Formula & Symmetry & Method & Remark & Excess enthalpy over a mechanical mixture of C2/c BaLaF₅ and C2/c SrLaF₅ [meV per atom] \\
\hline
monoclinic BaSrLa₂F₁₀ & C2 & r2SCAN+SOC & doubtful: the cell and its end members may not have kept one structure & 2.594 \\